Q: What does r²SCAN give for the (210) surface of HfGe in Pnma, orthorhombic?
A: The surface energy γ is 1.16 J/m^2.